We ran HSE06 on AlV₂O₄ (aluminum vanadium oxide) [I-4m2, no. 119] and found that its E_form is -2.9 eV/atom. We ran r2SCAN on Fe3Ni2N [C2/m] and found that its E_form is 0.0 eV/atom. We ran r2SCAN on CoAlB4 [Pbam] and found that its E_form is 0.0 eV/atom. We ran r2SCANh on Mg₃Fe₁₃V₈O₃₂ (magnesium iron vanadium oxide) [C2/m, no. 12] and found that its E_form is -2.3 eV/atom. When the Fe-Ni compound Fe₂Ni [Pnma, no. 62] is calculated with r2SCAN, the E_form is 0.0 eV/atom. We ran r2SCAN on Bi [P21/m] and found that its E_form is 0.0 eV/atom. We ran r2SCAN+rVV10 on Cu2Ge2Te3 [P1] and found that its E_form is -0.1 eV/atom. We ran r2SCAN+rVV10 on AuScTe₃ (gold scandium telluride) [P1, no. 1] and found that its E_form is -0.7 eV/atom. When the Co-Ir-Sn compound Co₂IrSn [R-3m, no. 166] is calculated with r2SCAN, the E_form is -0.1 eV/atom. We ran r2SCAN on the Mn-Co-Ga compound Mn₃Co₄Ga [I4/mmm, no. 139] and found that its E_form is -0.2 eV/atom. We ran r2SCAN+U on Ti2Si2O7 [C2/c] and found that its E_form is -3.1 eV/atom. When CuCo₂Se₃ (copper cobalt selenide) [Pnma, no. 62] is calculated with r2SCAN+rVV10, the E_form is -0.2 eV/atom. We ran r2SCAN on MgScTi3V3N8 [Cm] and found that its E_form is -1.6 eV/atom. When the Mg-V-Be compound MgVBe₂ [Pmm2, no. 25] is calculated with r2SCAN, the E_form is 0.0 eV/atom. When Sc2GeS5 [Pmmn] is calculated with r2SCAN+rVV10, the E_form is -1.5 eV/atom. When Sr₃O₂ (strontium oxide) [Cmcm, no. 63] is calculated with r2SCAN, the E_form is -2.4 eV/atom. When SrZrSi [I4/mmm] is calculated with r2SCAN, the E_form is -0.5 eV/atom. When the V-Pt-Al compound VPt₂Al₃ [R-3m, no. 166] is calculated with r2SCAN, the E_form is -0.9 eV/atom. We ran r2SCAN on Zn₂SiO₄ [Pnma, no. 62] and found that its E_form is -2.2 eV/atom. As measured, Zn2SiO4 (R-3) has a formation enthalpy of -1636.7 kJ/mol (298 K). When Ba₂Al₂Te₅ (barium aluminum telluride) [Aea2, no. 41] is calculated with r2SCAN, the E_form is -1.3 eV/atom. When the La-V-Al compound LaVAl₂ [R-3m, no. 166] is calculated with r2SCAN, the E_form is -0.2 eV/atom. We ran r2SCAN on SrZrN₂ (strontium zirconium nitride) [P-6m2, no. 187] and found that its E_form is -1.3 eV/atom. When Rh2Se3 [R-3] is calculated with r2SCAN, the E_form is -0.5 eV/atom. When Ti₂Fe₃IrSi₂ (titanium iron iridium silicide) [I-42d, no. 122] is calculated with r2SCAN, the E_form is -0.6 eV/atom. We ran r2SCAN on chalcopyrite CuGaS2 [I-42d] and found that its E_form is -0.7 eV/atom. When Y2Sc2ZrP3 [I4mm] is calculated with r2SCAN+rVV10, the E_form is -1.4 eV/atom. We ran r2SCAN on the Sc-Sn compound Sc₂Sn [I4/mmm, no. 139] and found that its E_form is -0.6 eV/atom. When Li₇Ti₂S₆ (lithium titanium sulfide) [R-3, no. 148] is calculated with r2SCAN, the E_form is -1.5 eV/atom. We ran r2SCAN on the Ti-Ta-Co compound TiTa₂Co₉ [P6₃/mmc, no. 194] (without spin polarization) and found that its E_form is 0.0 eV/atom. When PbIr₄Te₃ (lead iridium telluride) [P6₃/mmc, no. 194] is calculated with r2SCAN, the E_form is 0.1 eV/atom. When Zr2Nb4Fe7 [R-3m] is calculated with r2SCAN, the E_form is -0.1 eV/atom. When NiMn₂Sb₂O₁₀ [P4₂/mnm, no. 136] is calculated with r2SCAN+U, the E_form is -1.7 eV/atom.